Calculated properties

Calculations on Ta4FeGe3 (I4/mcm) with GGA-PBE yield a length of lattice vector a of 10.11 Å and a c-axis lattice parameter of 4.991 Å. Calculations on cubic CaTaSbO₆ (F-43m, cubic) with GGA-PBE (remark: doubtful) yield a mh* (harmonic average over directions) of 1.543 m_0. With DFT-LDA, we obtain for trigonal platinum ditelluride (PtTe₂) (P-3m1, trigonal) (+2% biaxial strain in the (10-10) plane) (remark: doubtful) a mean carrier speed at the Fermi energy of 5.374 10⁵ m/s. With GGA-PBEsol, we obtain for a free-standing 2D crystal of ordered MoS₀.₅Se₁.₅ (+3.2% uniaxial strain along a shortest lattice vector) a length of lattice vector a of 3.339 Å, a cell parameter along the b axis of 5.558 Å, an avg. NN distance rNN of 2.450 Å, a distance between the outermost atomic planes of 3.353 Å, a minimum first-shell coordination distance d_min of Mo of 2.380 Å and a longest Mo bond length in the first coordination shell of 2.535 Å.